Formula & Symmetry & Functional & Remark & Effective mass of electrons [m_0] \\
\hline
PbIn$_2$F$_4$ & I4/mmm, #139 & MS0 & - & 0.32 \\
ScInB$_2$N$_4$ & I$\bar{4}$2m, #121 & r2SCAN+D3(BJ) & - & 0.61 \\
ZrHf$_2$S$_2$Se$_4$ & P3m1, #156 & rSCAN & - & 0.63 \\
GaScLi$_2$Te$_4$ & I$\bar{4}$, #82 & r²SCAN & - & 0.62 \\
KCsH$_2$ & R3m, #160 & AM05 & - & 0.46 \\
AlK$_3$P$_2$ & Ibam, #72 & r²SCAN & - & 0.25 \\
TlKS$_3$ & Cmc2$_1$, #36 & mTASK & - & 0.46 \\
CuFrS & Cmcm, #63 & r2SCAN+rVV10 & - & 0.39 \\
Cd$_4$Br$_3$Cl$_5$ & Pm, #6 & DFT-LDA & - & 0.27 \\
Al$_6$Fe$_3$Ti$_2$Hf & Imm2, #44 & HSE & doubtful & 0.58 \\
Ca4Zn4S5Se3 & P3m1 & r²SCAN & - & 0.27 \\
Mg3PCl3 & Pm & BEEF-vdW & - & 0.35 \\
NaTlS & P4/nmm, #129 & r²SCAN & - & 0.29 \\
BiNaSe$_2$ & R3m, #160 & r2SCAN-L & - & 0.20 \\
ZnSeSC$_2$O$_6$F$_6$ & R3, #146 & rVV10 & - & 1.12 \\
MgBa$_3$N$_2$O & P4/mmm, #123 & HSE & - & 0.26 \\
Hg2Mg2S3Se & Pmm2 & AM05 & - & 0.13 \\
AlSc$_2$Na$_3$Sb$_3$H$_3$ & R3, #146 & r2SCAN+SOC & doubtful & 1.47 \\
Al$_4$CdP$_4$S & R3m, #160 & r2SCAN+D4 & - & 0.35 \\
Zn$_2$KRbAs$_2$ & P$\bar{3}$m1, #164 & TASK & - & 0.12 \\
MgZn7S2O6 & P3m1 & r2SCAN+D4 & - & 0.22 \\
NaRbBi2O4 & C2 & r²SCAN & - & 0.59 \\
InGa4P5 & Imm2 & HSE & doubtful & 0.34 \\
K$_2$P$_2$SO$_5$ & Imm2, #44 & mTASK & - & 2.20 \\
KTlF$_2$ & R$\bar{3}$m, #166 & GGA-PBEsol & doubtful & 0.62 \\
SnAl$_2$ZnN$_4$ & I$\bar{4}$, #82 & HISS & - & 0.28 \\
Au$_2$Cs$_4$SbP & Amm2, #38 & rMS-RPBEl & doubtful & 0.57 \\
SnMg$_2$GeO$_6$ & R3, #146 & TM & doubtful: the cell isn't fully relaxed & 0.31 \\
Ba2SrV2O8 & R-3m & r²SCAN & - & 2.03 \\
TlHg$_2$LiSe$_4$ & I$\bar{4}$2m, #121 & HISS & - & 0.11 \\
BiCu$_2$LaO$_2$Se$_2$ & P4mm, #99 & rMS-RPBEl & doubtful: the gap is so narrow that the bands may be inverted & 0.15 \\
ZnCaLi$_2$Rb$_2$Se$_4$ & C222, #21 & r²SCAN & - & 0.32 \\